crystal; case; theory; remark; result
B-substituted GaN (P63mc, Ga-site dopant fraction 1.39%, dopant density 6.1×10²⁰ cm⁻³); periodic neutral impurities, r2SCAN lattice of the undoped host, spin-orbit coupling neglected; TASK on r2SCAN geometries; not checked against measurements; impurity scattering potential for electrons (rms matrix element times cell volume) at q = 0.40 Å⁻¹ and 0.65 eV from the conduction band edge 34 eV Å³
Te-doped InSb (F-43m, 2.3×10²⁰ cm⁻³, 1.56% of Sb sites substituted); neutral dopants in a periodic supercell, lattice constants fixed at the undoped r2SCAN+rVV10 values, without SOC; LAK on r2SCAN geometries; not checked against measurements; impurity scattering potential for electrons (rms matrix element times cell volume) at q = 0.83 Å⁻¹ and 0.75 eV from the conduction band edge 110 eV Å³
cubic SrTiO3 (Pm-3m) with Zr/(Zr+Ti) = 12.5% (2.1×10²¹ cm⁻³); periodic neutral impurities, r2SCAN lattice of the undoped host, spin-orbit coupling neglected; r²SCAN; "not checked against measurements; forms that distort the whole host were lower"; impurity scattering potential for electrons (rms matrix element times cell volume) at q = 0.80 Å⁻¹ and 0.09 eV from the conduction band edge 77 eV Å³
anatase TiO2 (I41/amd) with Cl on 3.12% of the O sites (1.8×10²¹ cm⁻³); periodic array of neutral dopants, at the undoped r2SCAN lattice, site symmetry m, no spin-orbit coupling; LAK on r2SCAN geometries; not checked against measurements; impurity scattering potential for electrons (rms matrix element times cell volume) at q = 0.66 Å⁻¹ and 0.12 eV from the conduction band edge 28 eV Å³
AlN (space group P63mc) doped with 1.3×10²¹ cm⁻³ As (2.78% of the N sublattice); periodic neutral impurities, r2SCAN lattice of the undoped host, spin-orbit coupling neglected; r²SCAN; not checked against measurements; impurity scattering potential for electrons (rms matrix element times cell volume) at q = 0.63 Å⁻¹ and 0.80 eV from the conduction band edge 70 eV Å³
rutile GeO2 (P42/mnm) with F on 1.04% of the O sites (7.5×10²⁰ cm⁻³); periodic array of neutral dopants, at the undoped r2SCAN lattice, no spin-orbit coupling; LAK on r2SCAN geometries; not checked against measurements; impurity scattering potential for electrons (rms matrix element times cell volume) at q = 0.62 Å⁻¹ and 1.07 eV from the conduction band edge 71 eV Å³
rutile GeO2 (P42/mnm) doped with F on 2.08% of the O sites (1.5×10²¹ cm⁻³); periodic neutral impurities, r2SCAN lattice of the undoped host, spin-orbit coupling neglected; LAK on r2SCAN geometries; not checked against measurements; impurity scattering potential for electrons (rms matrix element times cell volume) at q = 0.73 Å⁻¹ and 1.54 eV from the conduction band edge 29 eV Å³
Ta-substituted cubic SrTiO3 (Pm-3m) ([Ta] = 6.2×10²⁰ cm⁻³, 3.7% of Ti sites); periodic neutral impurities, r2SCAN lattice of the undoped host, spin-orbit coupling neglected; TASK on r2SCAN geometries; "not checked against measurements; forms that distort the whole host were lower"; impurity scattering potential for electrons (rms matrix element times cell volume) at q = 0.54 Å⁻¹ and 0.04 eV from the conduction band edge 5 eV Å³
Ce-substituted α-Ga2O3 (R-3c) ([Ce] = 1.3×10²¹ cm⁻³, 3.12% of Ga sites); periodic neutral impurities, r2SCAN lattice of the undoped host, spin-orbit coupling neglected; HSE06 on r2SCAN geometries; not checked against measurements; impurity scattering potential for electrons (rms matrix element times cell volume) at q = 0.70 Å⁻¹ and 1.31 eV from the conduction band edge 59 eV Å³
wurtzite CdSe (P63mc) with I on 6.25% of the Se sites (1.1×10²¹ cm⁻³); periodic array of neutral dopants, at the undoped r2SCAN+rVV10 lattice, no spin-orbit coupling; r²SCAN; not checked against measurements; impurity scattering potential for electrons (rms matrix element times cell volume) at q = 0.45 Å⁻¹ and 0.98 eV from the conduction band edge 9 eV Å³
InGaZnO4:Ta (R3m) at a doping concentration of 4.9×10²⁰ cm⁻³ (4% of Ga replaced); crystalline, Ga and Zn in distinct layers, ordered neutral dopants, lattice constants fixed at pristine r2SCAN values, SOC neglected; r²SCAN; not checked against measurements; impurity scattering potential for electrons (rms matrix element times cell volume) at q = 0.50 Å⁻¹ and 0.80 eV from the conduction band edge 25 eV Å³
Se-doped AlAs (F-43m, 3.4×10²⁰ cm⁻³, 1.56% of As sites substituted); periodic neutral impurities, r2SCAN lattice of the undoped host, spin-orbit coupling neglected; LAK on r2SCAN geometries; not checked against measurements; impurity scattering potential for electrons (rms matrix element times cell volume) at q = 1.11 Å⁻¹ and 0.00 eV from the conduction band edge 77 eV Å³
2H-MoTe2 (P63/mmc) with I on 1% of the Te sites (2.6×10²⁰ cm⁻³); bulk layered crystal, periodic array of neutral dopants, at the undoped r2SCAN+rVV10 lattice, no spin-orbit coupling; TASK on r2SCAN+rVV10 geometries; not checked against measurements; impurity scattering potential for electrons (rms matrix element times cell volume) at q = 0.71 Å⁻¹ and 0.00 eV from the conduction band edge 36 eV Å³
β-Ga2O3 (C2/m) with Ta on 2.5% of the Ga sites (9.5×10²⁰ cm⁻³); periodic array of neutral dopants, site beside 6 O, at the undoped r2SCAN lattice, site symmetry m, no spin-orbit coupling; LAK on r2SCAN geometries; not checked against measurements; impurity scattering potential for electrons (rms matrix element times cell volume) at q = 0.67 Å⁻¹ and 1.19 eV from the conduction band edge 15 eV Å³
hexagonal SiC (4H, P6₃mc) containing 7.6×10²⁰ Se atoms/cm³ in place of 1.56% of the Si atoms; periodic supercell, dopant charge state q = 0, k site next to 4 C, undoped r2SCAN cell parameters, site point group 3m, SOC not included; r²SCAN; "not checked against measurements; another form is close in energy, and other methods may prefer it"; impurity scattering potential for electrons (rms matrix element times cell volume) at q = 1.18 Å⁻¹ and 0.00 eV from the conduction band edge 13 eV Å³
MgZnO2 (Pmc21) with Ga replacing 6.25% of the Mg atoms, i.e. 1.3×10²¹ Ga atoms per cm³; ordered alloy supercell, periodic charge-neutral doping, pristine r2SCAN lattice constants, SOC not included; r²SCAN; not checked against measurements; impurity scattering potential for electrons (rms matrix element times cell volume) at q = 0.74 Å⁻¹ and 1.26 eV from the conduction band edge 79 eV Å³